DFT results

Q: What does r2SCAN+rVV10 give for hexagonal Yb3Si5(10-10)/tetragonal Ti5Si4(100)?
A: The work of separation (WoS) is 2.78 J/m², the shortest interatomic distance across the interface is 2.31 Å and the V_CPD is 0.32 eV.